First-principles data

## cubic diamond (carbon), Si-vacancy complex (Si_C–V_C), charge 0, spin 1, about D3d symmetry, nucleus: C with 4 C at 1.54 to 1.56 Å, 2.49 Å from the atom with the most spin, mean of 6 alike
PBEsol on HSE06 geometries results
¹³C isotropic hyperfine parameter a_iso: 2.93 MHz
dipolar ¹³C hyperfine coupling constant T (A∥ = a_iso + 2T): 1.03 MHz
net spin within the atom's Voronoi cell: 0.014 electrons

## θ-alumina (space group C2/m, No. 12), Hf–N complex (Hf_Al–N_O), charge -1, spin 1/2, on the Al site with 6 O at a mean 1.93 Å and the O site with 4 Al at a mean 1.93 Å, about Cs symmetry, nucleus: Al with 4 O at 1.75 to 1.80 Å, 2.98 Å from the atom with the most spin, mean of 2 alike
PBEsol on HSE06 geometries results
²⁷Al quadrupolar coupling constant: -5.42 MHz
net spin within the atom's Voronoi cell: 0.111 electrons

## SiH2Cl2* → SiHCl2* + H* on Cl-precovered, Si-terminated NiSi2(111) (8.7 Cl/nm²), A = 1.15 nm²
rev-vdW-DF2 results
remark: this method missed its lab check on clean surfaces' barriers; the surface itself rearranges
Ea from the adsorbed reactant: 1.93 eV
transition-state energy referenced to the vapour-phase reactant: 1.68 eV

## reaction MoCp2Cl2* → MoCp2Cl* + Cl* on Mo(110) precovered with 11.4 O per nm², A = 1.75 nm²
harmonic transition-state theory on rev-vdW-DF2 results
remark: this method missed its lab check on clean surfaces' barriers; the layer has a lower arrangement that the search missed; the barrier may be far too high, as the path may not begin at the reactant's lowest pose; the layer rearranges into a higher form than its reference, and a lower one may exist; any barrier to entering the layer is left out; no saddle was found on the path; may be too fast, as any rise to the separated fragments isn't counted
base-10 logarithm of the reaction probability per incident gas molecule at 300 °C, if not blocked by the layer: 0.0

## 4H-SiC (space group P63mc), Mg on Si's site next to P on C's site, 4H polytype, charge +2, spin 3/2, on the quasi-cubic site of C and the quasi-cubic site of Si, about C3v symmetry, nucleus: C with 4 Si at 1.85 to 1.89 Å, 2.97 Å from the atom with the most spin, mean of 6 alike
hybrid DFT (HSE06) results
¹³C isotropic hyperfine parameter a_iso: 1.20 MHz
dipolar ¹³C hyperfine coupling constant T (A∥ = a_iso + 2T): 0.87 MHz
net spin within the atom's Voronoi cell: 0.020 electrons
atomic s spin population ρs (PAW sphere): 0.001 electrons
local p-channel spin population (PAW-sphere projection): 0.012 electrons

## magnesium oxide (MgO) (space group Fm-3m, No. 225), C atom occupying an O lattice site (C_O), charge state +4, C relaxed off-center, resembling an interstitial–vacancy pair
HSE06 (partly with r²SCAN force constants) + T-matrix results
remark: not checked against measurements; the defect's scattering is probably a little low; a charged defect's resonance can depend on the cell's size
lowest phonon resonance frequency (sharp or broad resonance) in the scattering phase shifts: 4.5 THz

## a 5-atom Pd cluster on bare NiAl(110), lowest form found, unreacted with the surface
r²SCAN+rVV10 results
remark: this method missed its lab check; this method wrongly makes the bulk metal magnetic
energy per atom relative to the bulk metal: 0.04 eV

## amorphous-phase InGaZnO4, Ga atom (bonded to 4 O; 3.87 Å from the defect) at an O vacancy with one H 2.1 Å away (charge -1; as H on metal; the missing O was bonded to 1 Ga and 2 Zn; the metals nearest to the vacant site are Zn at 1.4 Å, Ga at 1.6 Å, Zn at 2.8 Å, Zn at 3.4 Å and Zn at 3.6 Å)
DFT (r2SCAN) results
remark: such values missed their lab check; a learned potential made the glass; metals trap two of the electrons, and in HSE06 such forms are almost never as stable as charge +1
⁷¹Ga C_Q: -12.3 MHz
quadrupolar asymmetry parameter ηQ: 0.78

## niobium carbide (NbC) (space group Fm-3m, No. 225), vacancy-mediated migration of Au, C sublattice, paired with V_C, rich limits at the elemental references or the onset of spontaneous vacancy formation, other compounds not considered
optB86b-vdW on r²SCAN geometries results
remark: the same calculation in r2SCAN missed its lab check; diffusion in real samples may be far faster
Ea for diffusion, equilibrium cv, Nb-rich: 3.32 eV
Ea for diffusion, equilibrium cv, C-rich: 3.45 eV

## V2AlC (space group P63/mmc), interstitial Rh
DFT (r2SCAN) results
magnetic moment on the Rh atom: 0 μB
V_rel: 17.7 Å^3
d_min(Rh-Al): 2.19 Å
d_min(Rh-V): 2.73 Å

## free-standing Hf0.5Zr0.5O2 slab (parent phase: polar orthorhombic Pca21, orientation: (001), cation layers: 3), polarization along the c axis, alternating Hf/Zr layers, per 26 Å² surface cell: 2 adsorbed H2O per side, 1 H⁺ moved from the positive to the negative side
PBEsol on r²SCAN+rVV10 geometries results
remark: not checked against measurements; the bare film is only metastable
E_ads(H2O) per cell vs. the bare slab (negative = favourable): -8.135 eV

## clean InN(11-20) surface, reaction GeH4(g) → GeH3* + H* (dissociative adsorption; GeH3 goes to the N atom and H to the In atom) at two bonded surface atoms (bare In and bare N), surface supercell of 1.40 nm²
RPBE//r²SCAN+rVV10 results
remark: not checked against measurements
adsorption energy before reaction (negative if bound): 0.14 eV
reaction energy relative to the separated reactants: -0.63 eV

## SiO2(101) (α-cristobalite, 4.9 single silanols/nm²), band of the bend of OH bonded to Si (mixed with the Si-O stretch of OH bonded to Si; motion of the slab's own bonds; the higher in wavenumber of 2 such; 2 modes per cell) at the reacting site before the step O-SiMe3* + MoO2Cl2 → O-MoO2Cl* + SiMe3Cl (earlier: SiMe3(NMe2) binds at O-H and loses NMe2 as HNMe2), simulation cell of 1.6 nm²
DFT (PBEsol) results
remark: not checked against measurements; rough, from few k-points
infrared intensity per cell, sum of the two in-plane polarizations: 230 km/mol

## oxygen transfer to the surface (WOCl4* → WCl4* + O*) on tetragonal WSi2(112) with Si termination and an initial Si adatom density of 14.5 nm⁻², A = 1.24 nm²
rev-vdW-DF2 results
remark: this method missed its lab check on clean surfaces' barriers; the barrier may be too high, as the path starts above the reactants' lowest state; the saddle has no imaginary mode on a rigid slab; the search may have missed a lower arrangement of the layer; the clean surface was searched harder than the layer; further bonds break past the saddle
transition-state destabilization relative to the clean surface, both energies referenced to the gas (positive = less stable): -0.10 eV

## gas-phase abstraction Co(EtCp)2 + H → Co(cyclo[C(CHCH3)CHCHCHCH])(EtCp) + H2
PW6B95-D3(BJ)//ωB97X-D3(BJ) results
remark: the same calculation in ωB97M-V missed its lab check on transition metals' reaction enthalpies
enthalpy of reaction at 298 K: -72.1 kJ/mol

## an O vacancy with added N near the interface of amorphous HfO2 on amorphous SiO2, 0.3 Å into the amorphous HfO2 from interface 1
TASK results
remark: one site in one model; one charge is only metastable; the glass itself may hold the carrier; the same calculation in HSE06 missed its lab check
(+3/+2) charge transition level above the VBM of amorphous HfO2: -0.96 eV

## amorphous In-Ga-O with In:Ga = 1:2, O atom (bonded to 1 In and 2 Ga; 3.85 Å from the defect) at an O vacancy (charge +2; the missing O was bonded to 1 In and 2 Ga; nearest metals Ga at 1.7 Å, Ga at 2.0 Å, In at 2.5 Å, Ga at 3.0 Å and Ga at 3.0 Å)
HSE06 on r²SCAN geometries results
remark: such values missed their lab check; a learned potential made the glass
¹⁷O C_Q: 5.63 MHz

## palladium silicide (Pd2Si) (space group P-62m, No. 189), Ag interstitial (Ag_i)
DFT (r2SCAN) results
remark: not checked against measurements
dissolution energy of Ag, referenced to bulk Ag: 0.88 eV

## the reaction Ir(hfac)(CO)2(g) + HCOOH(g) → Ir(s) + 2 CF3CHO(g) + 4 CO(g) + 1/2 H2(g), hfac: hexafluoroacetylacetonate
CCSD(T) with measured sublimation enthalpies results
enthalpy of reaction at 298 K: 2.88 eV

## bimolecular gas-phase exchange GeH(CH3)3 + Al(CH3)3 → Ge(CH3)4 + AlH(CH3)2
ωB97M-V//ωB97X-D3(BJ) results
remark: not checked against measurements
ΔH‡ (298 K, singlet path, vs. separated reactants): 96.5 kJ/mol

## AlOs (space group Pm-3m, No. 221), freestanding 1.17-nm-diameter nanowire oriented along the [100] direction, 24 atoms per unit cell, composition Al12Os12
PBEsol on rescaled r²SCAN geometries results
remark: functionals differ widely on its moments
DOS at EF: 1.06 states/(eV atom)

## Pt(111), with a quarter layer of O in fcc hollows (2×2), C atom (in C9H15Pt; bonded to 3 H and Pt; 5.1 Å above the adsorbate-free surface's top heavy atom) of the adsorbed product of the step Pt(MeCp)Me3 → C9H15Pt* + H* (Pt(MeCp)Me3 dissociates at a C-H bond of the ring's methyl), coverage 0.94 per nm²
r²SCAN ΔSCF on r²SCAN+rVV10 geometries results
remark: not checked against measurements; the program warned about the relaxation's electronic state; the product may have lower forms; a charge-transfer final state, so the main line may lie higher
C 1s binding energy plus the adsorbate-free surface's work function, minus the 1s binding energy of C bonded to 3 H and Pt in gas-phase Pt(MeCp)Me3: 0.43 eV
final-state (screening) part of the C 1s shift (relative to C bonded to 3 H and Pt in gaseous Pt(MeCp)Me3, after adding the adsorbate-free surface's work function): -2.07 eV

## reaction Me-amd* → CH3NC(CH2)NCH3* + H* on Al/Cu-terminated θ-CuAl2(101), Me-amd: N,N'-dimethylacetamidinate
rev-vdW-DF2 results
remark: this method missed its lab check
Ea from the adsorbed reactant: 1.31 eV

## tungsten mononitride (WN) (space group Pm-3m, No. 221), Ar hopping between interstitial positions, at the energy minimum Ar displaces one N atom and sits on its lattice site
r²SCAN + harmonic transition-state theory results
remark: not checked against measurements; the lowest interstitial has a host atom off its site, which may take a high barrier to reach; in the undisturbed crystal it would dissolve less, bind to vacancies much more strongly and perhaps move faster; the small cell strains the interstitial, raising its energy; one saddle of the network is mostly a move of host atoms, with an assumed prefactor; a lower path may have been missed; most of the impurity would be trapped at vacancies, so a measured diffusivity would be lower; reaching this path from the most stable site may cost more
common logarithm of the diffusion constant in m² s⁻¹ at 100 °C: -60.2
common logarithm of the diffusion constant in m² s⁻¹ at 400 °C: -36.8
common logarithm of the diffusion constant in m² s⁻¹ at 800 °C: -26.0
activation energy for diffusion from the Arrhenius slope at 400 °C: 3.89 eV
base-10 logarithm of the Arrhenius prefactor for diffusion in m²/s at 400 °C: -7.7

## wurtzite aluminum nitride (space group P6_3mc, No. 186), Ge–Ge complex (Ge_Al–Ge_Al), most stable configuration of each charge state
DD-r²SCAN results
remark: not checked against measurements
relaxation volume of the defect with charge 0: 8.7 Å^3
dE_f/dε for biaxial strain in the (001) plane, tension positive, q = 0: -21 meV/%
strain derivative of the defect formation energy for uniaxial stress along [100] (tensile strain positive), charge state 0, minimum over defect orientations: -12 meV/%
dE_f/dε for uniaxial stress ∥ [100] (ε > 0 in tension, q = 0, max. over orientations): 1 meV/%

## amorphous-phase Ga2O3, Ga atom (bonded to 4 O at 1.85 to 1.89 Å), quenched, defect-free, sample ID 6
HSE06 on r²SCAN geometries results
remark: such values missed their lab check; a learned potential made the glass
⁷¹Ga C_Q: 19.0 MHz

## amorphous In-Zn oxide (In:Zn = 2:1), In atom (bonded to 5 O; 3.66 Å from the defect) at an O vacancy holding one H (charge +1; as H on metal; the missing O was bonded to 3 In and 1 Zn; nearest metals In at 2.3 Å, In at 2.4 Å, In at 2.4 Å, Zn at 2.7 Å and In at 2.9 Å)
HSE06 on r²SCAN geometries results
remark: such values missed their lab check, which had only other elements; a learned potential made the glass; the structure isn't a minimum in HSE06; includes a lasting rearrangement of the glass; the sign means little, as η is near 1
quadrupole coupling constant C_Q of ¹¹⁵In: 101 MHz

## m-zirconia, C–Ta complex (C_O–Ta_Zr), charge -1, on the O site with 4 Zr at 2.15 to 2.27 Å, atom: O with 2 Zr at 2.03 to 2.05 Å and 1 Ta at 2.24 Å, 2.2 Å from the defect
PBEsol ΔSCF on r²SCAN geometries results
remark: such values missed their lab check
O 1s core-level shift relative to the same site in the perfect crystal: -0.25 eV
ΔEB(O 1s) relative to the perfect-crystal O site average: -0.47 eV

## gas-phase ligand exchange Ir(Me-amd)(CO)2 + AlCl3 → IrCl(CO)2 + Al(Me-amd)Cl2, Me-amd: N,N'-dimethylacetamidinate
ωB97X-D3(BJ) results
R_Ir–N (reacting bond in reactant 1): 2.08 Å
Mayer bond order in reactant 1 of the Ir–N bond involved in the reaction: 1.02
Ir Hirshfeld charge (first reactant): 0.06 e
Al–Cl interatomic distance for the bond undergoing reaction in the second reactant: 2.07 Å
BO_Mayer(Al–Cl) of the reacting bond in reactant 2: 1.27
q_Hirshfeld(Al) in reactant 2: 0.54 e

## cleavage of the Si–O bond in Si(CH3)(OH)2-OSiH3, a molecular model of low-k organosilicate glass, by aqueous H3PO4, plus 4 explicit H2O, etchant conc. 1 M, proceeding associatively on a path other than the lowest found
ωB97M-V/SMD//B3LYP-D4 results
remark: this method missed its lab check
maximum Gibbs energy rise from the reactants or any minimum to a later transition state at 25 °C: 89.1 kJ/mol

## a single In adatom on bare Ge(100), with buckled dimers (p(2×2))
transition-state theory on r²SCAN+rVV10 results
remark: this method missed its lab check on barriers; may depend on the cell and k-mesh
rate constant k_hop(25 °C) per path, second easiest direction: 2e+08 s⁻¹
rate constant k_hop(100 °C) per path, second easiest direction: 1.3e+09 s⁻¹
rate constant k_hop(250 °C) per path, second easiest direction: 1.1e+10 s⁻¹
rate constant k_hop(400 °C) per path, second easiest direction: 3.8e+10 s⁻¹

## gaseous GeMe2(dmp), name: (3-dimethylaminopropyl)dimethylgermanium
ωB97M-V//ωB97X-D3(BJ) results
remark: not checked against measurements
AEA: 1.27 eV